Experimentally, unstrained CdTe (zincblende, F-43m) has an electron mass of 0.1 m_e (300 K). When wurtzite CdTe (P63mc) (+1.6% biaxial strain in the (10-10) plane, other dimensions held) is calculated with DFT-PBEsol, the conduction-band effective mass is 0.05 m_0.
When YNiCuZn (R3m) (+2% uniaxial strain along [11-20], other dimensions held) is calculated with DFT-r2SCAN, the nearest-neighbor distance averaged over all atoms is 2.521 Å, the shortest Ni–neighbor distance in the first coordination shell is 2.437 Å and the longest Ni–X distance (X = first-shell neighbor) is 3.023 Å.
We ran rMS-RPBEl on DyPtSb (I-4m2) (+2% uniaxial strain along [001]) and found that its DOS within ~0.4 eV of EF is 1.348 states/eV per atom and its largest atomic spin magnetic moment is 4.643 μ_B.
When TaNb2MoW12 (Fmmm) (external pressure of 16 GPa) is calculated with DFT-r2SCAN, the longest Ta–X distance (X = first-shell neighbor) is 2.719 Å and the relative change in volume ΔV/V0 is -4.886 %.
When Sc2VAsO8 (I-4) (+1% uniaxial strain along [001]) is calculated with rSCAN, the calculated electronic band gap is 3.00 eV.
When TiSiP (P4/nmm) (+0.5% uniaxial strain along [110]) is calculated with PET-MAD-S 1.6 (machine-learned potential), the volume is 14.7 A^3/atom.
We ran PBEsol0 on MgGeSbAs (C2) (C2 order with 67% unlike pairs) (remark: doubtful: it includes the strain energy of another functional's geometry) and found that its total-energy difference E − E(ordered I212121) is -0.033 meV per atom.
When double perovskite Ba2YSbO6 is calculated with DFT-r2SCAN, the calculated smallest valence-to-conduction band gap at the same k-point is 4.683 eV.